r2SCAN gives GdCdAsO (P4/nmm) (-2.4% biaxial strain in the (001) plane, other dimensions held) a net magnetic moment μ of 1.75 Bohr magnetons per atom.